We ran optB88-vdW//rev-vdW-DF2 on the dissociation of adsorbed AlH(CH3)2 into adsorbed Al(CH3)2 and H on CH2CHCH2-precovered Al/Ni-terminated NiAl(110) (3.2 CH2CHCH2/nm²) (supercell area of 0.94 nm²) (remark: this method puts whole depositions too far uphill; the layer rearranges into a lower form than its reference) and found that its reaction energy at infinite separation of the adsorbed species is 0.03 eV.